Simulation summary

* CaLaPtAu (F-43m): r2SCAN average Ca Bader charge 1.38 e, average La Bader charge 1.53 e, average Pt Bader charge -1.63 e, average Au Bader charge -1.28 e
* Cs2SnI4Br2 (C2/m): r²SCAN+rVV10 average Cs Bader charge 0.84 e, average Sn Bader charge 1.49 e, average I Bader charge -0.49 e, average Br Bader charge -0.60 e
* Ba3ScZn4 (P4/mmm): r2SCAN average Ba Bader charge 1.00 e, average Sc Bader charge 1.40 e, average Zn Bader charge -1.10 e
* Y5Sn (Cmmm): r2SCAN average Y Bader charge 0.55 e, average Sn Bader charge -2.28 e
* Ba3Sc2ZrO9 (P-3m1): r2SCAN average Ba Bader charge 1.58 e, average Sc Bader charge 2.09 e, average Zr Bader charge 2.62 e, average O Bader charge -1.28 e
* ScNi2Sn (P6_3/mmc): r2SCAN average Sc Bader charge 1.50 e, average Ni Bader charge -0.66 e, average Sn Bader charge -0.17 e
* Sc2RuGa8 (P4/mmm): r2SCAN average Sc Bader charge 1.42 e, average Ru Bader charge -0.97 e, average Ga Bader charge -0.23 e
* Rb2NbF7 (C2/c): r2SCAN average Rb Bader charge 0.93 e, average Nb Bader charge 3.15 e, average F Bader charge -0.72 e
* LaYO3 (Ibca): r2SCAN average La Bader charge 2.10 e, average Y Bader charge 2.21 e, average O Bader charge -1.44 e
* Hf2CuBi (P2_1/m): r2SCAN average Hf Bader charge 1.30 e, average Cu Bader charge -1.39 e, average Bi Bader charge -1.21 e
* La2RuPt (P4/mmm): r2SCAN average La Bader charge 1.37 e, average Ru Bader charge -1.34 e, average Pt Bader charge -1.39 e
* Ni2ZnSi2 (P-3m1): r2SCAN average Ni Bader charge -0.56 e, average Zn Bader charge 0.40 e, average Si Bader charge 0.36 e
* LaHfCu (P4/nmm): r2SCAN average La Bader charge 0.50 e, average Hf Bader charge 0.82 e, average Cu Bader charge -1.25 e
* Ba9La3Mg5Nb7O36 (Pmm2): r2SCAN average Ba Bader charge 1.58 e, average La Bader charge 2.17 e, average Mg Bader charge 1.76 e, average Nb Bader charge 2.82 e, average O Bader charge -1.37 e
* C8H8N2S2 (P21/c): r²SCAN+rVV10 average C Bader charge 0.06 e, average H Bader charge 0.27 e, average N Bader charge -1.29 e, average S Bader charge -0.05 e
* Rb4ClF3 (Cmmm): r²SCAN+rVV10 average Rb Bader charge 0.87 e, average Cl Bader charge -0.83 e, average F Bader charge -0.88 e
* CaPtBr5 (C2/c): r²SCAN+rVV10 average Ca Bader charge 1.58 e, average Pt Bader charge 0.52 e, average Br Bader charge -0.42 e
* Ca6VN5 (P6_3/mcm): r2SCAN average Ca Bader charge 1.42 e, average V Bader charge 1.04 e, average N Bader charge -1.91 e
* K2PuSnBr8 (P2/m): r²SCAN+U average K Bader charge 0.85 e, average Pu Bader charge 1.97 e, average Sn Bader charge 1.46 e, average Br Bader charge -0.64 e
* Ca3PtIn3Ge2 (P-62m): r2SCAN average Ca Bader charge 1.37 e, average Pt Bader charge -1.63 e, average In Bader charge 0.13 e, average Ge Bader charge -1.43 e
* Y3GaS (Cmcm): r²SCAN+rVV10 average Y Bader charge 1.37 e, average Ga Bader charge -2.28 e, average S Bader charge -1.83 e
* Cs4InBr6 (P4/mnc): r²SCAN+rVV10 average Cs Bader charge 0.83 e, average In Bader charge 1.06 e, average Br Bader charge -0.73 e
* C8H7CoN3OS2 (P-1): r²SCAN+rVV10 average Co Bader charge 1.33 e, average C Bader charge 0.25 e, average O Bader charge -0.72 e, average N Bader charge -1.21 e, average H Bader charge 0.09 e, average S Bader charge 0.17 e
* Rb3CrF6 (Fm-3m): r²SCAN+U average Rb Bader charge 0.91 e, average Cr Bader charge 2.04 e, average F Bader charge -0.80 e